Simulation summary

| compound | space group | system | method | remark | result |
|---|---|---|---|---|---|
| TiGeSi | No. 12 | fixed MoGeSi cell | SCAN | - | DOS near EF (about ±0.2 eV) 0.785 states/eV per atom |
| Be2SnSiP4 | No. 82 | - | SCAN0 | - | theoretical minimum vertical band gap 2.713 eV |
| tetragonal SrHfO3 | No. 140 | (100) biaxial strain, ε = +1.5% | PET-OMat-S (machine-learned potential) | - | elastic strain energy 6.200 meV per atom; mean in-plane normal stress in the tension-positive convention 4.645 GPa |
| In6N2AsPSb2 | Cm | - | DFT (PBEsol) | - | crystallographic density Dx 5.933 g/cc; average nearest-neighbor distance 2.419 angstrom; lattice parameter along the a axis 22.09 angstrom; b 4.065 angstrom; c-axis lattice parameter 7.003 angstrom; conventional-cell β 108.3 deg |
| K2CaPbO4 (potassium calcium lead oxide) | No. 10 | - | DFT (PBEsol) | doubtful | static relative permittivity 13 |
| ZnAs | P-1 | - | HSE06 hybrid DFT | doubtful: it includes the strain energy of another functional's geometry | enthalpy of formation -0.2 eV per atom |
| intermetallic MoPt2 | No. 71 | uniaxially strained by -3% along [010], zero transverse strain | DFT (PBEsol) | without LO-TO splitting | highest optical phonon frequency at Γ 207 cm-1 |
| rhombohedral ScCuO2 | - | +1.5% biaxial strain in (11-20), no Poisson relaxation | r2SCAN meta-GGA | without LO-TO splitting | highest optical phonon frequency at Γ 666 cm-1 |
| CaAgBi | P63mc | - | HISS | - | theoretical minimum vertical band gap 0.305 eV |
| BeGeSb2 | No. 122 | - | HSEsol | - | theoretical bandgap 0.5 eV |
| intermetallic VMnIn2 | No. 216 | - | r2SCAN meta-GGA | - | DOS near EF (about ±0.2 eV) 0.958 states/eV per atom; Fermi-surface average of vF 3.371 10⁵ m/s; spin polarization near EF 14.81 %; highest spin moment of any atom 4.284 μ_B |
| intermetallic NbCd3 | No. 221 | - | HSE06 hybrid DFT | - | lowest optical phonon frequency at Γ (imaginary shown as negative) 106.1 cm-1 |